Simulation summary

When Ca3Pd7Cu2 (space group R-3m) is calculated with r²SCAN, the E_f is -0.56 eV per atom.
We ran r²SCAN on monoclinic La2FeSn2 (space group No. 12) and found that its minimum iron–tin bond distance d_min is 2.67 Å and its minimum lanthanum–tin bond distance d_min is 3.27 Å.
When monoclinic CaCuAu4 (space group No. 12) is calculated with r²SCAN, the E_f is -0.38 eV per atom.
When orthorhombic Rh4SnAs3 (space group No. 44) is calculated with r²SCAN, the volume per atom is 16.5 Å³/atom.
When rhombohedral Sr2Cu6GaAl (space group No. 166) is calculated with r²SCAN, the ε′(633 nm) is -14 and the imaginary part of the dielectric constant at a wavelength of 633 nm is 14.
We ran r²SCAN on In15SnO24 (space group R-3) and found that its E_f is -1.84 eV per atom.
When monoclinic AgNiTc2O8 (space group No. 12) is calculated with r²SCAN+U, the Ag 4d electron count per atom (filled states) is 9.8, the mean energy of the filled silver 4d states measured from the Fermi level is -3.25 eV, the Ni 3d electron count per atom (filled states) is 8.2, the mean energy of the filled nickel 3d states measured from the Fermi level is -4.56 eV, the Tc 4d electron count per atom (filled states) is 4.3 and the mean energy of the filled technetium 4d states measured from the Fermi level is -7.18 eV.
We ran r²SCAN on tetragonal Sc6C2Bi3 (space group No. 139) and found that its carbon electric field gradient (Vzz) is -0.21 ×10²¹ V/m² and its quadrupole asymmetry parameter for carbon is 0.00.
When tetragonal Ca2Ni4Ge3Si (space group No. 115) is calculated with r²SCAN, the bulk modulus B0 is 109 GPa.
When orthorhombic KNiUS3 (space group No. 63) is calculated with r²SCAN, the plasma energy ħω_p is 1.40 eV, the root-mean-square Fermi velocity is 2.61 ×10⁵ m/s, the product of electrical resistivity ρ and carrier mean free path λ is 65.6 ×10⁻¹⁶ Ω m², the minimum unscreened plasma frequency is 0.15 eV, the ħω_p (max) is 2.33 eV and the resistivity–mean free path product along the best axis is 23.8 ×10⁻¹⁶ Ω m².
When tetragonal LuBiO4 (space group No. 88) is calculated with r²SCAN, the lutetium electric field gradient (Vzz) is 2.20 ×10²¹ V/m², the quadrupole asymmetry parameter for lutetium is 0.00, the Lu quadrupolar coupling constant CQ (absolute value) is 185 MHz, the highest NQR transition frequency for Lu is 39.7 MHz, the bismuth electric field gradient (Vzz) is 19.0 ×10²¹ V/m² and the quadrupole asymmetry parameter for bismuth is 0.00.
When tetragonal Ti2VCu (space group No. 123) is calculated with r²SCAN, the titanium electric field gradient (Vzz) is 0.96 ×10²¹ V/m², the quadrupole asymmetry parameter for titanium is 0.48, the Ti quadrupolar coupling constant CQ (absolute value) is 5.76 MHz, the highest NQR transition frequency for Ti is 1.20 MHz, the vanadium electric field gradient (Vzz) is 2.98 ×10²¹ V/m² and the quadrupole asymmetry parameter for vanadium is 0.00.
We ran r²SCAN on BaFe4Sb12 (space group Im-3) and found that its total magnetic moment per atom is 0.00 μB/atom.
When SrPd2Sn2 (space group C2/m) is calculated with r²SCAN, the second-order elastic constant C11 is 101 GPa, the second-order elastic constant C12 is 61.5 GPa, the second-order elastic constant C13 is 52.4 GPa, the second-order elastic constant C22 is 103 GPa, the second-order elastic constant C23 is 51.2 GPa and the second-order elastic constant C33 is 97.4 GPa.
We ran r²SCAN on orthorhombic MnRhP2 (space group No. 26) and found that its Mn 3d projected DOS at the Fermi level (states/eV per Mn atom) is 0.68, its Rh 4d projected DOS at the Fermi level (states/eV per Rh atom) is 0.37 and its P 3p projected DOS at the Fermi level (states/eV per P atom) is 0.17.
When tetragonal ScTaGa (space group No. 129) is calculated with r²SCAN, the Ta quadrupolar coupling constant CQ (absolute value) is 150 MHz, the highest NQR transition frequency for Ta is 32.2 MHz, the gallium electric field gradient (Vzz) is -3.69 ×10²¹ V/m², the quadrupole asymmetry parameter for gallium is 0.00, the Ga quadrupolar coupling constant CQ (absolute value) is 15.3 MHz and the highest NQR transition frequency for Ga is 7.63 MHz.